Calculated properties

1. hexagonal La₂O₃ (space group P-3m1), Zn_La, charge +1, spin 1, about Cs symmetry, nucleus: La with 7 O at 2.34 to 2.79 Å, 2.79 Å from the atom with the most spin, mean of 2 alike: PBEsol on HSE06 geometries (remark: a lower, rearranged state exists; the isotropic part lacks core polarization) isotropic ¹³⁹La hyperfine coupling a -4.25 MHz, axial ¹³⁹La hyperfine coupling b (A∥ = a + 2b) -0.50 MHz